First-principles data

Ru2CuZn9 [P4/mmm, No. 123], neutral Ru-on-Zn antisite (site 3 of 4), pure-element reservoirs, 48-atom supercell / r2SCAN / formation energy: 1.36 eV
Pt2AgSe4 [P2/m, No. 10], neutral Ag vacancy, cell size N_atoms = 28 / TASK (remark: doubtful: the moment doesn't fit the electron count, so bands are partly filled on this k-mesh) / net spin moment of the cell: 0.743 μB / largest spin moment on one atom: 0.172 μB
RbAuZnS2 [C2/m, No. 12], substitutional Se on the S site, 1 out of 12 / evGW0@PBEsol / calculated widest gap near the Fermi level: 2.847 eV / calculated gap between filled and empty levels: 2.847 eV
SrRu2SiP [I4mm], (100) surface, 6.2 Å film / r²SCAN+D3(BJ)-ATM / density of states within about 0.2 eV of the Fermi level: 0.683 states/eV per atom